MgHfF6 (space group Fm-3m), electrons | HSE06 + spin-orbit coupling | thermoelectric power at 900 K and a carrier density of 1e+18 cm⁻³: -708 uV/K | thermoelectric power at 900 K and a carrier density of 1e+19 cm⁻³: -510 uV/K | thermoelectric power at 900 K and a carrier density of 1e+20 cm⁻³: -321 uV/K | thermoelectric power at 900 K and a carrier density of 1e+21 cm⁻³: -179 uV/K
LiAg2PbF8 (space group P1, #1) | r2SCAN meta-GGA | N_V (300 K): 7.8e+20 cm^-3 | spacing between the uppermost valence band and the next one of like spin: 0.19 eV | separation of the valence-band edges of the two spin channels: 0.20 eV
Ba3Au2Al4 (space group C2/m, #12) | r2SCAN meta-GGA | Au-site V_zz: -16.3 ×10²¹ V/m² | gold electric field gradient (EFG) asymmetry parameter: 0.75 | Au NQCC (absolute value): 216 MHz | highest ν_NQR(Au): 118 MHz
FrAtBr2 (space group R-3m) | r2SCAN+rVV10 shifted to the HSE06 gap | Abbe number: 13
tetragonal HgI2(001)/cubic PbSe(100) heterojunction | r2SCAN+rVV10 with HSE06 band edges (remark: this method missed its lab check) | ΔE_c (HgI2 relative to PbSe): -0.04 eV
Ag2CdO4 (space group I4_1/a, #88), holes | HSE06 + spin-orbit coupling (remark: The holes are so heavy that they may hop rather than move in bands, which the calculation assumes) | maximum power factor divided by relaxation time at room temperature: 19 ×10¹⁰ W/(m K² s) | maximum power factor divided by relaxation time at 600 K: 22 ×10¹⁰ W/(m K² s) | maximum power factor divided by relaxation time at 900 K: 24 ×10¹⁰ W/(m K² s)
ErVO3 (space group Pnma, #62) | HSE06 hybrid DFT (remark: 4f levels left out) | calculated direct gap E_g^dir: 2.44 eV
CeMgPd5P2 (space group P4/mmm) | r2SCAN meta-GGA | mean Bader charge on cerium atoms: 1.65 e | mean Bader charge on magnesium atoms: 1.60 e | mean Bader charge on palladium atoms: -0.47 e | mean Bader charge on phosphorus atoms: -0.46 e
BaPt4As6 (space group C2/c) | r2SCAN + spin-orbit coupling (remark: The undoped crystal's own electrons and holes change the coefficient by 10 μV/K or more up to 10¹⁸ per cm³ at 600 K and up to 10¹⁹ at 900 K, and the second set's often at heavier doping and lower temperature too. Those values, of which some even have their sign reversed, hang on the gap, and on giving electrons and holes the same relaxation time. r2SCAN usually makes a gap too narrow. HSE06 gives these bands a gap of 0.64 eV) | Seebeck coefficient S of the undoped material at 900 K along the axis of second-highest conductivity: 10 uV/K
Y4Si2O7S3 (space group I4_1/amd, #141), nitrogen at the oxygen position (NO), site 8e at 0 0.25 0.15, in the growth that favours it most | r2SCAN with HSE06 band edges | formation energy (E_F = E_g/2): 0.55 eV
GdCo5 (space group P6/mmm) | r2SCAN meta-GGA | Drude plasma energy ħΩ_p: 4.14 eV | rms electron group velocity at E_F: 3.23 ×10⁵ m/s | ρ_0 × λ: 12.0 ×10⁻¹⁶ Ω m² | min. plasma freq.: 4.01 eV | maximum Drude plasma frequency: 4.39 eV | product of resistivity and electron mean free path along the most favourable axis: 12.0 ×10⁻¹⁶ Ω m²
AgCu2SbSe4 (space group I-42m, #121) | GW (G₀W₀@HSE06) | calculated bandgap energy: 0.34 eV
Ag2SnGeS4 (space group Pmn21), Sn on Ge's site | HSE06 hybrid DFT | transition level ε(-2/0) measured from the VBM: 1.89 eV | transition level ε(-2/0) measured down from the CBM: 0.30 eV
Cu2SnSe2S (space group Cmc2_1, #36) | r2SCAN meta-GGA | root-mean-square displacement of Cu along one axis at 298 K: 0.131 Å | root-mean-square displacement of Sn along one axis at 298 K: 0.101 Å | root-mean-square displacement of Se along one axis at 298 K: 0.104 Å | root-mean-square displacement of S along one axis at 298 K: 0.102 Å
RbTlIrF6 (space group P-31c, #163) | r2SCAN meta-GGA | Ir-site V_zz: -44.8 ×10²¹ V/m² | iridium electric field gradient (EFG) asymmetry parameter: 0.31 | Ir NQCC (absolute value): 884 MHz | highest ν_NQR(Ir): 449 MHz
Y2Co3Ni (space group R-3m, #166) | r2SCAN + spin-orbit coupling | Y orbital magnetic moment (spin quantization axis along a): -0.010 Bohr magnetons | Ni orbital magnetic moment (spin quantization axis along a): 0.016 Bohr magnetons
La3AuZn3 (space group Imm2, #44), 197Au Mössbauer resonance | r2SCAN meta-GGA | quadrupolar splitting for Au: 4.59 mm/s | Au-site V_zz: 43.1 ×10²¹ V/m² | gold electric field gradient (EFG) asymmetry parameter: 0.19
CaYAg (space group I4mm) | r2SCAN meta-GGA | magnetization M: 0.00 μ_B/atom
PaS2Br2 (space group C2/m) | r2SCAN+rVV10 shifted to the HSE06 gap | linear absorption coefficient (direct transitions, 589 nm): 4.3 per μm
Rb2Pd3Se4 (space group Fddd, #70) | r2SCAN+rVV10 and r2SCAN | electron effective mass including polaronic renormalisation: 1.0 mₑ | m* (hole polaron): 2.1 mₑ
skutterudite IrSb3, on the r2SCAN structure | G₀W₀@r2SCAN, plus r2SCAN's shift by spin-orbit coupling | calculated bandgap energy: 0.52 eV
C40H24F4N2O8Rh2 (space group P-1, #2) | r2SCAN+rVV10 shifted to the HSE06 gap | linear absorption coefficient (direct transitions, 589 nm): 17 per μm
CrIr4Ga3 (space group P4/mmm, #123) | r2SCAN meta-GGA | Ir-site V_zz: -3.32 ×10²¹ V/m² | iridium electric field gradient (EFG) asymmetry parameter: 0.16
YPt4Ga2 (space group P4_2/mnm, #136) | r2SCAN meta-GGA | Pt-site V_zz: -8.83 ×10²¹ V/m² | platinum electric field gradient (EFG) asymmetry parameter: 0.16